cubic C in No. 227 by HSE06+D4 -> calculated band gap 5.27 eV [measured: band gap 5.4 eV (diamond, 298 K)]
rhombohedral NbKO3 by mBJ -> electron effective mass 0.85 m₀
hexagonal ZnPbSe2 in No. 187 by LDA (remark: doubtful: the gap is so narrow that the bands may be inverted) -> electron effective mass 0.11 m₀
MgZnSe2 in P3m1 by MACE-MPA-0+D3(BJ) (machine-learned potential) -> stiffness matrix element C44 14.66 GPa
cubic TiSrO3, +1.2% [111] uniaxial strain by rigid-ion Morse (force field) -> total energy per atom referenced to zero strain 1.617 meV atom⁻¹, σ (uniaxial, tension positive) 3.568 GPa
monoclinic ordered W0.25Mo0.75S0.75Te1.25 in No. 6, ε_biax = +0.8% in the (001) plane by rev-vdW-DF2 -> a-axis lattice constant 5.876 Å, b 3.420 Å, c-axis length 13.89 Å, crystallographic density Dx 7.178 g/cm3, average nearest-neighbour interatomic distance 2.547 Å, minimum first-shell distance around Mo 2.424 Å
Zr5Al2C3 in R-3m, -1% biaxial strain in the (0001) plane by PET-MAD-S 1.6 (machine-learned potential) -> cell volume per atom 16.3 Å^3/atom
wurtzite BP by PBEsol -> electron effective mass 0.34 m₀ [measured: BP (zincblende, F-43m): electron mass 0.67 m_e (300 K)]
orthorhombic GeSi3C3Sn in No. 25, +1.5% [100] uniaxial strain by GFN1-xTB (tight binding) -> D(E) averaged from about 0.2 eV below to about 0.2 eV above EF 0.181 states/eV per atom, total energy per atom referenced to zero strain 1.857 meV atom⁻¹, σ (uniaxial, tension positive) 3.079 GPa
rhombohedral AlBN2 in No. 160, ε_biax = -2% in the (0001) plane by PET-OMat-S (machine-learned potential) -> frequency of the lowest Γ-point optical mode (negative values denote imaginary frequencies) 310.1 1/cm
orthorhombic CoGe2 in No. 64, +1% [010] uniaxial strain by PBEsol -> cell volume per atom 14.1 Å^3/atom
As4P3I3, two-dimensional crystal, biaxial strain ε∥ = +2% by r2SCAN (remark: doubtful) -> valence band maximum below the vacuum level 5.62 eV
tetragonal ordered In0.75Ga0.25S in No. 121 by mBJ -> calculated band gap 0.69 eV
tetragonal ordered PbZr0.5Ti0.5O3 in No. 99 by PBEsol (remark: without LO-TO splitting) -> highest phonon wavenumber at q = 0 (without LO–TO splitting) 783 1/cm
PtTe2, two-dimensional crystal by PBE -> calculated band gap 0.75 eV
cubic ordered Sr0.5Ba0.5HfO3 in No. 225 by SevenNet-l3i5 (machine-learned potential) -> bulk modulus B 161 GPa